Crystal	Space group	Case	Method	Result	expt.
Cs2Te2	Pbam	(021) surface	DFT-r2SCAN	surface energy σ 0.2 J/m^2	-
Ge₃Ta₅(1 1 1) surface	I4/mcm, no. 140	-	DFT-r2SCAN	surface energy σ 2.2 J/m^2	-
tungsten semicarbide	Pbcn, no. 60	dilute Sn impurity	DFT-r2SCAN	E_sol(Sn) 3.75 eV; solution enthalpy ΔH_sol of Sn at the solid solubility limit 3.75 eV; change in crystal volume on incorporating a single tin impurity 4.7 Å3	-
Ga₂S₂Te	Cc, no. 9	-	DD-r2SCANH with spin-orbit coupling	computed band gap 1.6 eV	-
MnSb₂Se₄	C2/m, no. 12	-	r2SCAN+rVV10	E_exf 24.3 meV/Å²	-
hafnium orthosilicate	I4₁/amd, no. 141	-	a fit to the RPA's screening (on r2SCAN's bands)	range-separation parameter μ 1.48 Å⁻¹	-
IrMgRh₂	Imm2, no. 44	-	DFT-r2SCAN	heat of formation -0.3 eV per atom	-
titanium trisulfide	P2₁/m, no. 11	-	rev-vdW-DF2	ρ_calc 3.25 g/cm3; E_compound − E_competing phases -40 meV/atom	density 3.25 g/cm³ (x-ray)
BaO₁₁Zr₅(1 0 2̄) surface	P2₁/c, no. 14	-	DFT-r2SCAN	surface energy σ 0.9 J/m^2	-
LaNiI	P63/mmc	-	DFT-HSE06	computed band gap 0.0 eV	-
In3VO6	R-3	(11-23) surface	DFT-r2SCAN	surface energy σ 1.2 J/m^2	-
AgAlHg₂Te₄	I4̄2m, no. 121	-	DFT-HSE06	computed minimum direct band gap 0.97 eV	-